Calculated properties

Q: What does r²SCAN+rVV10 give for C<sub>10</sub>H<sub>8</sub>CoN<sub>8</sub>O<sub>2</sub> in P-1, No. 2?
A: The ΔE to next VB (same spin) is 0.01 eV.

Task: estimate the r²SCAN+rVV10 result for C<sub>11</sub>H<sub>13</sub>N<sub>3</sub>O<sub>9</sub>Zn in P-1, No. 2.
Answer: elastic stiffness constant C<sub>11</sub> 26.5 GPa, elastic stiffness constant C<sub>12</sub> 19.3 GPa, elastic stiffness constant C<sub>13</sub> 13.8 GPa, elastic stiffness constant C<sub>22</sub> 62.2 GPa, elastic stiffness constant C<sub>23</sub> 22.9 GPa and elastic stiffness constant C<sub>33</sub> 56.2 GPa

Task: estimate the r²SCAN + SOC result for weberite-type Y<sub>3</sub>TaO<sub>7</sub> in C222<sub>1</sub>, No. 20.
Answer: valence-band spin splitting Δ<sub>v</sub> 0.00 meV, conduction-band spin splitting 8 meV and conduction-band spin-splitting coefficient α 0.21 eV Å

Task: estimate the r²SCAN+U result for MnSbO<sub>2</sub>(PO<sub>4</sub>) in Pbcn, No. 60.
Answer: ΔH<sub>f</sub> -2.1 eV per atom

Q: What does r2SCAN give for Rb<sub>3</sub>InO<sub>3</sub> in C2/m, No. 12?
A: The number of 2p electrons per oxygen atom in filled states is 5.2 and the occupied O 2p band center relative to the valence band maximum is -0.76 eV.

Q: What does r2SCAN give for KLa<sub>2</sub>PtO<sub>5</sub> in P4/mbm, No. 127?
A: The number of 5d electrons per platinum atom in filled states is 7.9, the occupied Pt 5d band center relative to the valence band maximum is -3.32 eV, the number of 2p electrons per oxygen atom in filled states is 4.8 and the occupied O 2p band center relative to the valence band maximum is -2.64 eV.

Task: estimate the r2SCAN result for La<sub>2</sub>OS<sub>2</sub> in Cmc2<sub>1</sub>, No. 36.
Answer: d<sub>NN</sub>(La–O) 2.35 angstrom and d<sub>NN</sub>(La–S) 2.87 angstrom

Task: estimate the r2SCAN result for W3MoSe2S6 in P-6m2.
Answer: r2SCAN band gap before spin-orbit correction 0.75 eV

Task: estimate the r2SCAN result for PtCuIn<sub>4</sub> in P4/mmm, No. 123.
Answer: mean Bader effective charge Q<sub>B</sub> of Pt -1.31 e, mean Bader effective charge Q<sub>B</sub> of Cu -0.52 e and mean Bader effective charge Q<sub>B</sub> of In 0.46 e

Task: estimate the r2SCAN result for Ba<sub>4</sub>Pa<sub>3</sub>VO<sub>12</sub> in Im-3m, No. 229.
Answer: unscreened Drude plasma frequency ħω_p 0.64 eV, position of the lowest plasmon resonance 0.27 eV, interband absorption edge 1.64 eV, above-plasmon transparency window width 1.37 eV, percentage of solar radiation absorbed by an opaque slab 86 % and fraction of daylight transmitted by a 10-nm-thick film 83 %

Q: What does r²SCAN+rVV10 give for BaPmAgTe<sub>3</sub> in Cmcm, No. 63?
A: The Bader volume averaged over Ag sites is 22.5 Å³, the Bader volume averaged over Ba sites is 28.5 Å³, the Bader volume averaged over Pm sites is 20.4 Å³ and the Bader volume averaged over Te sites is 42.1 Å³.

Q: What does r2SCAN give for N<sub>2</sub>H<sub>9</sub>InP<sub>2</sub>O<sub>8</sub> in Fdd2, No. 43?
A: The pressure derivative of the band gap is 122 meV/GPa, the calculated volume deformation potential of the band gap a<sub>V</sub> is -10.0 eV, the calculated derivative of the smallest direct gap with respect to ln V is -10.0 eV and the bulk modulus of elasticity is 82.1 GPa.

Task: estimate the r2SCAN result for ScCu<sub>2</sub>P<sub>2</sub> in P-3m1, No. 164.
Answer: mean Bader effective charge Q<sub>B</sub> of Sc 1.67 e, mean Bader effective charge Q<sub>B</sub> of Cu 0.29 e and mean Bader effective charge Q<sub>B</sub> of P -1.12 e

Q: What does r²SCAN+U give for TlCo<sub>2</sub>PaO<sub>6</sub> in Cmcm, No. 63?
A: The V<sub>zz</sub>(Tl) is 13.7 ×10²¹ V/m², the Tl quadrupolar asymmetry parameter η<sub>Q</sub> is 0.14, the V<sub>zz</sub>(Co) is 7.32 ×10²¹ V/m², the Co quadrupolar asymmetry parameter η<sub>Q</sub> is 0.86, the absolute value of eQV_zz/h at the cobalt nucleus is 74.3 MHz and the Co NQR frequency ν<sub>NQR</sub> (highest line) is 14.7 MHz.

Task: estimate the r2SCAN result for Ca3Cu2Al3 in Pnma.
Answer: plasma energy 2.63 eV, square root of the mean-square Fermi velocity 3.24 ×10⁵ m/s, resistivity–mean free path product (ρλ) 25.5 ×10⁻¹⁶ Ω m², lowest plasma frequency ω<sub>p</sub> 2.46 eV, largest intraband plasma frequency 2.73 eV and resistivity–mean free path product along the best axis 24.3 ×10⁻¹⁶ Ω m²

Task: estimate the r2SCAN result for ScMg<sub>4</sub>Zr in Pmmm, No. 47.
Answer: V<sub>zz</sub>(Sc) -3.43 ×10²¹ V/m², Sc quadrupolar asymmetry parameter η<sub>Q</sub> 0.21, absolute value of eQV_zz/h at the scandium nucleus 18.2 MHz, Sc NQR frequency ν<sub>NQR</sub> (highest line) 3.89 MHz, V<sub>zz</sub>(Zr) -5.62 ×10²¹ V/m² and Zr quadrupolar asymmetry parameter η<sub>Q</sub> 0.18

Q: What does r²SCAN+rVV10 give for Y<sub>2</sub>NiTe in R3m, No. 160?
A: The Bader volume averaged over Y sites is 17.1 Å³, the Bader volume averaged over Ni sites is 28.7 Å³ and the Bader volume averaged over Te sites is 39.3 Å³.

Task: estimate the r2SCAN result for K3Ag4F12 in Im-3.
Answer: net magnetization 0.0 μ_B/atom

Q: What does r²SCAN+rVV10 give for Y<sub>6</sub>MgSe<sub>8</sub> in Fm-3m, No. 225?
A: The density of states at the Fermi level is 0.23 per eV per atom.

Task: estimate the r2SCAN result for VO(SeO<sub>4</sub>) in C2/c, No. 15.
Answer: d<sub>NN</sub>(Se–O) 1.64 angstrom and d<sub>NN</sub>(V–O) 1.80 angstrom

Q: What does r2SCAN give for HfPd<sub>6</sub>Ge in Cmmm, No. 65?
A: The number of 5d electrons per hafnium atom in filled states is 2.7, the E<sub>F</sub>-referenced center of mass of the occupied Hf 5d partial DOS is -3.56 eV, the number of 4d electrons per palladium atom in filled states is 9.3, the E<sub>F</sub>-referenced center of mass of the occupied Pd 4d partial DOS is -3.30 eV, the number of 4s electrons per germanium atom in filled states is 1.5 and the E<sub>F</sub>-referenced center of mass of the occupied Ge 4s partial DOS is -9.00 eV.

Task: estimate the r2SCAN result for ScAu<sub>2</sub>Sb in P4/mmm, No. 123.
Answer: density of states at the Fermi energy including spin-orbit interaction 0.42 per eV per atom

Q: What does r2SCAN give for Zr7Bi2 in P-62m?
A: The zirconium 4d density of states at the Fermi energy per eV per zirconium atom is 0.80, the bismuth 6s density of states at the Fermi energy per eV per bismuth atom is 0.006 and the bismuth 6p density of states at the Fermi energy per eV per bismuth atom is 0.11.

Q: What does r2SCAN give for Ca<sub>5</sub>Au<sub>2</sub>Ge in I4/mcm, No. 140 (remark: metallic, and in good metals electrons carry most of the heat)?
A: The Pugh ratio (K/G) is 2.09, the longitudinal wave velocity is 3.67 km s⁻¹, the shear-wave speed c<sub>s</sub> is 1.99 km s⁻¹, the mean sound speed is 2.22 km s⁻¹, the Debye temperature θ<sub>D</sub> is 218 K and the amorphous limit of the lattice thermal conductivity is 0.46 W/(m·K).